the RPA on a reaction (on r²SCAN's orbitals) run on tetragonal Rh6Ga5 (I4/mmm), reaction: release_Ga finished: ΔE_RPA for Ga(s) release = 1.45 eV per Ga atom